Compound; Space group; Method; Computed band gap [eV]
ordered MoTe₀.₂₅S₀.₂₅Se₁.₅; Cm, No. 8; DD-r2SCANH; 1.13